Calculated properties

Ge(111), with one H on each top Ge atom, etch step (*Ge)GeBr3 + HF(g) + H2O(g) → *GeH + GeBr3F(g) + H2O(g) (HF breaking the last Ge-Ge back bond, with H2O as the proton's relay), 1.25 nm² cell
functional: RPBE//r2SCAN+rVV10
remark: r2SCAN+rVV10 missed its lab check on barriers; a lower path may exist
activation energy E_a with respect to the adsorbed reactant state: 2.71 eV
E(TS) − E(separated reactants): 2.44 eV
reverse barrier from the adsorbed products: 2.30 eV

the reactant complex of the gas-phase oxidative addition Pt(acac)2 + N2H4 → Pt(acac)2(NH2)2, singlet; acac: acetylacetonate
functional: ωB97M-V//ωB97X-D3(BJ)
remark: not checked against measurements
relative enthalpy at 298 K (vs. separated reactants): -27.9 kJ/mol

reaction AlH3(N(CH3)3)* → AlH3* + N(CH3)3* on Rh(111) precovered with 2.5 Me-amd per nm², 1.57 nm² cell, Me-amd: N,N'-dimethylacetamidinate
functional: RPBE//rev-vdW-DF2
remark: it may split as it lands; no saddle, and the path may rise further
barrier along the proposed path, relative to the adsorbed reactant: 0.21 eV

vacant O site in amorphous Ga–Sn oxide (Ga:Sn = 1:1)
functional: HISS
remark: a learned potential made the glass; not checked against measurements
std. dev. over sites of the lowest single-hop barrier for the vacancy to move, charge +2: 0.46 eV

a-In-Al-Zn-O (In:Al:Zn = 3:1:2) containing an H_i defect, number of atoms: 154, sample index: 2, Fermi level: CBM, reference: ½H2
functional: HSE06 (relaxed in HSE06)
remark: a learned potential made the glass; the activation energy is too high, to judge by measurements on In-Ga-Zn oxides
formation plus migration energy for long-range diffusion, from the lowest-energy site, charge state +1: 0.26 eV

a 4-atom Ni cluster on bare wurtzite ZnO(10-10), unreacted with the surface
functional: PBEsol
remark: the same calculation in r2SCAN+rVV10 missed its lab check; the flat form isn't level
energy of the heaped or upright form relative to the flat-lying form: 0.06 eV

hydroxylated α-cristobalite SiO2(101) (single silanols, 4.9 OH/nm²), C atom (in C2H6AlO; bonded to 3 H and O) of the adsorbed product of the step O-AlMe2* + N2O → O-AlMe(OMe)* + N2 (earlier: AlMe3 monomer binds at O-H and loses Me as CH4), adsorbate coverage of 0.61 per nm²
functional: PBEsol ΔSCF on r2SCAN+rVV10 geometries
remark: not checked against measurements; the product may have lower forms
C 1s CLS (reference: C bonded to 3 H and Al in TMAl gas): 2.25 eV

bare W(110), ordered monolayer of the carboxylic acid C8H8O2 (R-COOH → RCOO* + ½ H2, R = benzyl), 4.72 molecules per nm², 2 per cell
functional: rev-vdW-DF2
remark: not checked against measurements; a carboxylate has bent over, and binds through its carbon too
energy change per molecule on reaction of the gas with the uncoated surface (negative if energy is released): -2.61 eV
reaction energy per unit area relative to the uncoated surface and gas-phase molecules (negative = favorable): -12.3 eV/nm²

pristine m-ZrO2(-111), ordered monolayer of the amine C6H7N (R-NH2 → RNH2*, R = phenyl)
functional: optB88-vdW on rev-vdW-DF2 geometries
remark: not checked against measurements; a small difference, which magnifies errors
incremental reaction energy per added molecule (2.25 → 4.51 nm⁻², negative if exothermic): -1.1 eV

hydroxylated monoclinic HfO2(-111), with 2.3 terminal OH and 2.3 bridging OH per nm², O atom (bonded to C and Hf, and to Hf of the surface; one of 2 alike) of intact adsorbed Hf(OtBu)4, coverage 0.57 per nm²
functional: HSE06 ΔSCF on r2SCAN+rVV10 geometries
remark: not checked against measurements
core-level O 1s binding-energy shift (relative to O bonded to C and Hf in gaseous Hf(OtBu)4): -0.18 eV

clean (2 × 1) Si(001) surface, band of the umbrella of SnH3 bonded to Ge (one mode per cell) at the reacting site after the step SnH4(g) → SnH3* + H* (at neighbouring atoms of two dimers in one row (bare Ge and bare Ge)), 2.4 nm² supercell
functional: PBEsol
remark: not checked against measurements; the product may have lower forms
absolute IR intensity A per cell (E-field perpendicular to the surface): 140 km/mol

Au/1T-HfSe2 monolayer with one upper-face Se monovacancy (one Au atom, no substrate)
functional: r2SCAN+rVV10
remark: this method missed its lab check
energy change from an adatom on the pristine sheet to the transition state for crossing the sheet: 0.59 eV